Simulation summary

the gas-phase dissociative ionization e⁻ + Mg(vinyl)Cl → MgCl⁺ + C2H3 + 2 e⁻ was studied in r2SCAN-D4//ωB97X-D3(BJ) (remark: not checked against measurements), where its minimum energy thermochemically required for the reaction at 0 K equals 10.53 eV. Within ωB97M-V//ωB97X-D3(BJ), the gas-phase dissociation AlFBr2⁻ → AlFBr⁻ + Br (remark: not checked against measurements) is found to have a D(0 K) of 3.10 eV. Within PBEsol on r2SCAN+rVV10 geometries, perovskite SrHfO3 with 1 Y for Hf and 1 Nb for Hf in 8 formula units (lowest arrangement found, stress-free, space group P-1, pseudocubic axes a ≤ b ≤ c) (remark: not checked against measurements) is found to have a mean Sr Born charge Z* parallel to a of 2.46 e, an average Born effective charge of Sr along the b axis of 2.54 e, a ⟨Z*cc⟩ of Sr of 2.53 e, a mean Hf Born charge Z* parallel to a of 5.78 e, an average Born effective charge of Hf along the b axis of 5.78 e and a ⟨Z*cc⟩ of Hf of 5.69 e. Within RPBE on r2SCAN geometries, the superlattice extrinsic stacking fault on (111) in Cu3Au [Pm-3m] (with a shift of 1/3[-1-12] on each of two neighbouring planes) (remark: the same calculation in r2SCAN missed its lab check) is found to have a fault energy per unit area of 33.8 mJ/m². Within CCSD(T)//PBE0-D3(BJ), the gas-phase reaction GaH2(hmds) → GaH + SiMe3(NHSiMe3) (hmds: bis(trimethylsilyl)amido) (remark: not checked against measurements) is found to have a single-step enthalpy barrier at 298 K of 239.1 kJ mol⁻¹. Within DFT-PBEsol, polar Pca2₁ Hf0.5Zr0.5O2 containing Y on 6.25% of cation sites together with compensating O-site vacancies on 1.56% of O sites ((111) thin film under -3% epitaxial strain, equal biaxial, one Hf15Zr15Y2O63 SQS supercell, single-domain, Cartesian 1 along the longest lattice vector of the polar cell, 3 along +P with fluorite as the zero of polarization) (remark: not checked against measurements) is found to have a piezoelectric tensor element e33 of -2.20 C/m2, a piezoelectric tensor element e31 of -0.41 C/m2, a piezoelectric tensor element e32 of -1.85 C/m2, a piezoelectric tensor element e15 of 0.02 C/m2 and a piezoelectric tensor element e24 of 0.92 C/m2. Si (Fd-3m) with Ga on 3.12% of the Si sites (1.5×10²¹ cm⁻³) (periodic array of neutral dopants, at the undoped r2SCAN lattice, no spin-orbit coupling) was studied in TASK on r2SCAN geometries (remark: the same calculation in HSE06 missed its lab check), where its calculated Eg(charged) − Eg(neutral) for the undoped host with as many holes in jellium equals 0.034 eV, its conductivity effective mass of the undoped host with an equal hole concentration in jellium equals 0.363 m0 and its unscreened intraband plasma energy ħω_p of the undoped host cell charged with an equal number of holes in jellium equals 2.42 eV. an isolated pair of neutral C and Al atoms (lowest electronic state found, positive if the Al end is positive) was studied in scalar-relativistic r2SCAN, where its dipole moment at R = 0.3 Å equals -2.00 D, its dipole moment at R = 0.35 Å equals 0.94 D, its dipole moment at R = 0.4 Å equals 1.44 D, its dipole moment at R = 0.45 Å equals 1.76 D, its dipole moment at R = 0.5 Å equals 1.93 D and its dipole moment at R = 0.6 Å equals 2.08 D.